[DFT (r2SCAN)] CdSr2O3 [C2/m]: enthalpy of formation = -2.38 eV atom⁻¹
[DFT-PBEsol] EuAg2GeSi [I4mm]: enthalpy of formation = -0.44 eV atom⁻¹
[hybrid DFT (HSE06)] CaZnGe2O6 [R-3]: elastic Debye temperature θ_D = 524.2 K
[MACE-MPA-0 (machine-learned potential)] TiMoNbO6 [P-31c] (remark: not the ground state): bulk modulus B_0 = 172 GPa
[DFT-PBEsol] In3AsSb2 [Cm]: enthalpy of formation = -0.01 eV atom⁻¹
[SevenNet-0 (machine-learned potential)] Mg2HgCdTe4 [P3m1]: cell volume per atom = 35.5 Å^3/atom
[HLE16] Na2CdZnF6 [Fm-3m]: direction-averaged optical dielectric constant = 1.774, long-wavelength index of refraction (isotropic average) = 1.332, optical birefringence (extraordinary minus ordinary) = 0.000
[HSEsol] MnRh5Cu2 [I4/mmm], +1.6% (100) biaxial strain, out-of-plane dimension fixed: net magnetization = 0.40 Bohr magnetons per atom
[DFT-PBEsol] K2PdS2 [Cmc21]: cell volume per atom = 24.3 Å^3/atom
[optPBE-vdW] LiSeAsO [Cm]: conduction-band effective mass = 0.17 m_0
[DFT-PBEsol] K4Cd4As2BiSb [I4mm], (110) in-plane biaxial strain of -1.2%: cell volume per atom = 28.8 Å^3/atom
[r²SCAN0] Ga7AlTe2Se6 [P3m1], external pressure of 6 GPa: theoretical minimum direct band gap = 2.640 eV
[rSCAN] Hf2AuAl [I4/mmm]: cell volume per atom = 18.6 Å^3/atom
[DFT (r2SCAN)] BaFeSeO6 [P312]: Voigt–Reuss–Hill shear modulus = 51.20 GPa, Young's modulus (Voigt–Reuss–Hill average) = 133.7 GPa, elastic stiffness coefficient c11 = 238.5 GPa, elastic stiffness coefficient c12 = 101.8 GPa, elastic stiffness coefficient c13 = 59.50 GPa, elastic stiffness coefficient c33 = 153.2 GPa
[SevenNet-0 (machine-learned potential)] BaSrLaTaO6 [Cm]: cell volume per atom = 16.0 Å^3/atom
[SevenNet-0 (machine-learned potential)] Ti2AlC MAX phase, uniaxially strained by -1% along [1-100]: strain energy = 0.772 meV/atom, stress along the uniaxial loading direction (positive for tension) = -1.744 GPa